DFT results

a shorted capacitor of tetragonal (P4mm) PbZr0.5Ti0.5O3 (001) between TiC(001) electrodes, 16 cation planes thick, ending in (Zr,Ti)O2 below and PbO above, ordered alloy, rock-salt TiC strained to fit the film, abrupt single-domain model, polarized away from the top interface by r2SCAN+rVV10 (remark: the same calculation in HSE06 missed its lab check; the electrode is strained by up to 7.7%; carriers spilled into the film in r2SCAN+rVV10, so barriers and fields reflect a pinned band edge, not the interface) -> n-type SBH (polarization away from the interface) 1.50 eV, electron SBH at the interface on the head side of the polarization vector -0.05 eV, p-type SBH (polarization away from the interface) 1.33 eV, hole barrier height for polarization directed toward the interface 2.88 eV